Computed values

Calculations on a vacuum-separated ZrO₂ (011) slab containing 16 cation layers and constructed from the monoclinic structure (space group P21/c) (clean surface) with one-shot HSE06 on r²SCAN+rVV10 orbitals and geometries (remark: not checked against measurements; the k-mesh can miss a band edge) yield an electron affinity (from the bulk band edge, mean of both faces) of 1.70 eV. With one-shot HSE06 on r²SCAN+rVV10 orbitals and geometries, we obtain for an unsupported 6-cation-layer (001) slab cleaved from ferroelectric o-HfO₂ (Pca21) (polar axis c, in-plane lattice relaxed, with areas as cut, with 1 × (OH⁻ added on the positive face and H⁺ added on the negative face) per 26 Å² cell) (remark: not checked against measurements; sensitive to the arrangement of H; the k-mesh can miss a band edge) an electron affinity (from the bulk band edge, polarization's positive face) of 1.36 eV and an electron affinity (from the bulk band edge, polarization's negative face) of 1.23 eV.